Simulation summary

- gas-phase dissociation Mg(NMe2)2 → Mg(NMe2) + NMe2: PBE0-D3(BJ)//ωB97X-D3(BJ) (remark: not checked against measurements) bond dissociation energy at 0 K 2.63 eV
- gaseous Si(O)H2, name: dihydridooxosilicon: ωB97X-D3(BJ) Hirshfeld charge on the Si atom 0.55 e, Hirshfeld charge on the O atom -0.46 e, Hirshfeld charge on each H atom -0.05 e
- C (carbon) [Fd3̄m], Nᵢ center, neutral charge state, 1 unpaired electron, defect concentration 1 × 10²⁰ cm⁻³: r2SCAN + T-matrix and Boltzmann transport (remark: this method missed its lab check; leaves out scattering by the defect's spin or reorientation) mean phonon-defect scattering rate from the force-constant change alone (4 THz) 0.16 ns⁻¹, mean phonon-defect scattering rate from the force-constant change alone (6 THz) 0.90 ns⁻¹, mean phonon-defect scattering rate from the force-constant change alone (8 THz) 3.3 ns⁻¹, mean phonon-defect scattering rate from the force-constant change alone (12 THz) 28 ns⁻¹, mean phonon-defect scattering rate from the force-constant change alone (16 THz) 110 ns⁻¹, mean phonon-defect scattering rate from the force-constant change alone (24 THz) 84 ns⁻¹
- PhSH adsorbed on Si(100)-(2×1), with one Cl on each dimer atom, not dissociated, surface concentration 0.85E14 cm-2: RPBE-D3//r2SCAN+rVV10 (remark: not checked against measurements) adsorption energy (negative if bound) -0.35 eV
- monoclinic HfO2(001) between Ti3AlC(001) electrodes, Al atom (bonded to 1 O at 1.90 Å and 7 Ti at 2.73 to 3.10 Å; in the electrode's outer plane) in a stack: LAK ΔSCF on r2SCAN geometries (remark: atoms' shifts narrowly missed their lab check; one small model of the interface; the stack's own moments are left out) core-level Al 2p binding energy (from the Fermi level, calibrated to one measured line) 72.80 eV
- gaseous Co(CO)2⁺, triplet, cation of: dicarbonylcobalt: ωB97X-D3(BJ) Hirshfeld charge on the Co atom 0.50 e, Hirshfeld charge on each carbonyl ligand 0.25 e, Hirshfeld spin population on the Co atom 2.00, Hirshfeld spin population on each carbonyl ligand 0.00
- the 180° domain wall on (010) in polar orthorhombic (Pca21) HfO2, with the tetragonal pattern reversed and the polar layers shifted by half a cell, strained across the polar axis by 0% along a and +1.5% along b: DFT (PBEsol) (remark: not checked against measurements; the cell's two walls differ; the path didn't fully converge; a lower form on the path isn't counted) barrier for the whole wall to move one step (with oxygen staying in its cation tetrahedron) 227.0 mJ/m²
- CH₃NC(ads) on Co(0001): r2SCAN+rVV10//rev-vdW-DF2 (remark: the same calculation in rev-vdW-DF2 missed its lab check) formation energy (against CH4(g), NH3(g) and H2(g)) 2.88 eV
- the gas-phase dissociation Zr(OMe)4(OH2)⁻ (in loosely held pieces) → Zr(OMe)3(OH2) + OCH3⁻: ωB97M-V//ωB97X-D3(BJ) (remark: not checked against measurements; the ion is at best metastable) dissociation energy at 0 K 2.99 eV
- bimolecular gas-phase exchange RhCl(CO)₂ + Al(CH₃)₃ → Rh(CH₃)(CO)₂ + Al(CH₃)₂Cl: ωB97X-D3(BJ) Rh-C distance (new bond in the first product) 2.04 Å, Rh-C Mayer bond order (new bond in the first product) 0.86, Hirshfeld charge on the Rh in the first product 0.23 e, Al-Cl distance (new bond in the second product) 2.11 Å, Al-Cl Mayer bond order (new bond in the second product) 1.14, Hirshfeld charge on the Al in the second product 0.58 e
- AlB2-type yttrium diboride, DFT-r2SCAN optimised crystal structure: r2SCAN + Boltzmann transport with a constant mean free path (remark: this method missed its lab check; the mean Hall coefficient's sign depends on the scattering that is assumed) ordinary weak-field Hall coefficient at 295 K (negative if electron-like) (field along a) 0.946 ×10⁻¹⁰ m³/C, ordinary weak-field Hall coefficient at 295 K (negative if electron-like) (field along c) -0.521 ×10⁻¹⁰ m³/C, ordinary weak-field Hall coefficient at 295 K (negative if electron-like) (averaged over directions) 0.457 ×10⁻¹⁰ m³/C
- CH₃C(C)CHC* → CH₂C(C)CHC* + H* on Ru(0001): harmonic transition-state theory on optB88-vdW//rev-vdW-DF2 (remark: the same calculation in rev-vdW-DF2 missed its lab check on barriers) log10 of the forward rate constant in s⁻¹ (200 °C) 4.9, log10 of the forward rate constant in s⁻¹ (300 °C) 6.3, log10 of the forward rate constant in s⁻¹ (400 °C) 7.2, log10 of the backward rate constant in s⁻¹ (300 °C, per site at unit coverages) 5.9
- HfSiO₄ film on the Si(001) substrate, O atom (bonded to 3 Hf at 2.05 to 2.22 Å; 7.6 Å into the amorphous HfSiO4 from the interface) in a stack: HSE06 ΔSCF (remark: atoms' shifts narrowly missed their lab check; one small model of the interface) core-level O 1s binding-energy shift (relative to the mean line inside the amorphous HfSiO4) -0.52 eV
- a-In–Ga–Zn–O with cation ratio In:Ga:Zn = 1:2:1, O atom (bonded to 3 Ga; to 1 In and 3 Ga without the defect; 3.79 Å from the defect) at interstitial H (charge +1; as a hydroxyl; nearest metals Ga at 2.5 Å, Ga at 2.5 Å, In at 2.6 Å, Ga at 2.9 Å and Ga at 3.3 Å): HSE06 on r2SCAN geometries (remark: such values missed their lab check; a learned potential made the glass) quadrupole coupling C_Q of ¹⁷O 4.47 MHz
- Rh (rhodium) [Fm3̄m], under (111)[1̄1̄2] shear, all other stress components relaxed: DFT (r2SCAN) strain normal to the plane (at 1.4% shear strain) 0.0 %, strain normal to the plane (at 3.5% shear strain) 0.1 %, strain normal to the plane (at 7% shear strain) 0.4 %, strain normal to the plane (at 10.5% shear strain) 0.9 %, strain normal to the plane (at 14% shear strain) 1.7 %, strain normal to the plane (at 17.5% shear strain) 2.8 %
- 2H-stacked WS₂ (P63/mmc) in which tantalum substitutes for 2% of the tungsten atoms (impurity density 3.7×10²⁰ cm⁻³), bulk layered material, ordered neutral dopants, lattice constants fixed at pristine r2SCAN+rVV10 values, SOC neglected: TASK on r2SCAN+rVV10 geometries (remark: not checked against measurements) energy of the conduction valley at 0.25 of the way from K to H relative to the band edge (undoped host) 0.022 eV, change on doping in the energy of the conduction valley at 0.25 of the way from K to H relative to the band edge 0.011 eV
- W (tungsten) [Im3̄m], unsupported nanowire of diameter 1.27 nm with its axis along [100], made, 25 atoms per unit cell, T = 300 K, transport along the wire axis: RPBE on rescaled r2SCAN geometries (remark: not checked against measurements) ballistic conductance (Fermi level shifted by -0.2 eV) 19.1 G₀, ballistic conductance (Fermi level shifted by -0.1 eV) 21.2 G₀, ballistic conductance (Fermi level shifted by +0.1 eV) 15.0 G₀, ballistic conductance (Fermi level shifted by +0.2 eV) 16.9 G₀
- theta-Al2O3 [C2/m], F on O's site, charge 0, spin 1/2, on the O site with 3 Al at a mean 1.79 Å, about Cs symmetry, nucleus: Al with 6 O at 1.84 to 2.01 Å, 3.23 Å from the atom with the most spin, mean of 2 alike: DD-PBE0 on HSE06 geometries (remark: this charge is never the stable one; the sign means little, as η is near 1) quadrupole coupling eQVzz/h of ²⁷Al 3.10 MHz
- bare Co(0001) as against amorphous SiO₂ with 4.1 × 10¹⁴ OH/cm², initial uptake of tricarbonyl(trimethylenemethane)ruthenium after the inhibitor acetylacetone (enol) (100 Pa; a layer with a one-molecule gap in each cell wherever it stays), precursor gas at 10 Pa: transition-state theory on r2SCAN+rVV10 (no better than guessing on published processes) (remark: this method missed its lab check on sticking probabilities; first steps on ideal surfaces, not a film's selectivity; one patch of a glass that a learned potential made; the reference surface relaxed to a lower form; the slab has a lower form; this approach missed its lab check on selectivity; uptake on Co(0001) may be too high) log10 of the uptake rate on Co(0001) over that on SiO2 (150 °C) 7.6
- B2 AgMg, single-crystalline, (111) top surface, I ∥ [101̄], specularity parameter p = 0 at all surfaces: r2SCAN + a Boltzmann size-effect model (remark: not checked against measurements; its bulk resistivity comes from a calculation that missed its lab check) square-wire resistivity at 295 K (5 nm wide) 25.4 μΩ cm, square-wire resistivity at 295 K (10 nm wide) 14.3 μΩ cm, square-wire resistivity at 295 K (20 nm wide) 8.80 μΩ cm
- ordered Ge₀.₂₅Si₀.₇₅ [P4̄m2], Cr(Si) center, chemically ordered alloy, 2g lattice site, coordination shell of 2 Si and 2 Ge with mean radius 2.38 Å: DFT (r2SCAN) unpaired electrons (charge 0) 2, unpaired electrons (charge -1) 3, local moment on the Cr atom (charge 0, in its PAW sphere) 2.70 μB, local moment on the Cr atom (charge -1, in its PAW sphere) 2.90 μB
- Si₃₆N₂₂C₂₈H₅₄ model of a-SiCN:H at 39 at% H, one Xe atom, static, min.-energy site, 1 cell, d(center–nearest atom) = 2.96 Å in pristine glass, min. contact d(Xe···H) = 3.05 Å: r2SCAN+rVV10 (remark: the glass is a bond-switching model) harmonic wavenumber of the guest with the glass held still (highest mode) 50 cm-1, harmonic wavenumber of the guest with the glass held still (2nd highest mode) 40 cm-1, harmonic wavenumber of the guest with the glass held still (3rd highest mode) 20 cm-1
- the aqueous cleavage of the Si-H bond of Si(AsH2)(SiH3)(OH)-H (a cluster model of silicon with arsenic) by F⁻, 3 further explicit waters, etchant at 1 mol/L, an alternative to the lowest path found, associative path: PBE0-D3(BJ)/SMD//B3LYP-D4 (remark: this method missed its lab check) Gibbs energy barrier at 25 °C (largest rise from the reactants or any minimum reached first) 83.8 kJ/mol
- a-In–Ga–Zn–O with cation ratio In:Ga:Zn = 2:1:1, O atom (bonded to 2 Ga; to 1 In and 2 Ga without the defect; 3.49 Å from the defect) at an O vacancy (charge +2; the missing O was bonded to 1 In and 2 Ga; nearest metals In at 2.1 Å, Ga at 2.6 Å, Ga at 2.7 Å, Zn at 3.2 Å and In at 3.3 Å): HSE06 on r2SCAN geometries (remark: such values missed their lab check; a learned potential made the glass) quadrupole coupling C_Q of ¹⁷O 5.15 MHz
- neutral Si atom interacting with a neutral Rb atom in vacuum, pair energy minus the sum of the isolated-atom energies, lowest state found: scalar-relativistic MP2 (remark: not checked against measurements) interaction energy (0.3 Å apart) 3930.3 eV, interaction energy (0.35 Å apart) 2689.8 eV, interaction energy (0.4 Å apart) 1928.1 eV, interaction energy (0.45 Å apart) 1431.4 eV, interaction energy (0.5 Å apart) 1073.3 eV, interaction energy (0.6 Å apart) 605.5 eV
- the gas-phase dissociative ionization e⁻ + ZnEt(NHtBu) → Zn(NHtBu)⁺ + C2H5 + 2 e⁻: B2GP-PLYP-D3(BJ)//ωB97X-D3(BJ) (remark: not checked against measurements) thermochemical threshold energy at 0 K 10.24 eV
- bare Mo(110) as against amorphous SiO₂ with 4.1 × 10¹⁴ OH/cm², initial uptake of HfCl4 after the inhibitor acetic acid (100 Pa; a layer with a one-molecule gap in each cell wherever it stays), precursor gas at 10 Pa: transition-state theory on r2SCAN+rVV10 (no better than guessing on published processes) (remark: this method missed its lab check on sticking probabilities; first steps on ideal surfaces, not a film's selectivity; one patch of a glass that a learned potential made; the slab has a lower form; this approach missed its lab check on selectivity; uptake on SiO2 may be too low) log10 of the uptake rate on Mo(110) over that on SiO2 (150 °C) 0.0
- fluorosilicate glass (SiOF) with 7% F (modelled as Si36F8O68), one Ne atom: PBE0-D3(BJ) on r2SCAN+rVV10 geometries (remark: not checked against measurements; the glass is a bond-switching model) solution energy at the lowest site (from the free gas, negative if bound, median over 5 cells) -0.08 eV
- non-polar orthorhombic (Pbcn) HfO2 with Mo on 12.5% of the cation sites and compensating vacancies on 6.25% of the cation sites, stress-free, one quasi-random Hf26Mo4O64 cell: r2SCAN+rVV10 (remark: not checked against measurements) energy relative to the polar Pca21 phase 11.8 meV per formula unit
- Rh(CH₂CHCH₂)₃ + Al(CH₃)₃ → Rh(CH₂CHCH₂)₂(CH₃) + Al(CH₂CHCH₂)(CH₃)₂ TS (ligand exchange, gas phase), singlet PES: ωB97X-D3(BJ) Rh-C distance (breaking bond) 2.16 Å, Rh-C Mayer bond order (breaking bond) 1.53, Al-C distance (breaking bond) 2.54 Å, Al-C Mayer bond order (breaking bond) 0.20, Rh-C distance (forming bond) 2.21 Å, Rh-C Mayer bond order (forming bond) 0.76
- gaseous RhOCl2, name: dichlorooxorhodium: B2GP-PLYP-D3(BJ)//ωB97X-D3(BJ) (remark: not checked against measurements; spin-contaminated) vertical electron affinity 2.63 eV, anion vertical detachment energy 4.66 eV
- neutral Al atom interacting with a neutral Ag atom in vacuum, Φ = V/VC, with VC the bare-nucleus Coulomb repulsion, lowest electronic state found: scalar-relativistic r2SCAN (remark: not checked against measurements) screening function (1.8 Å apart) 0.000216, screening function (2 Å apart) -0.000221, screening function (2.2 Å apart) -0.000454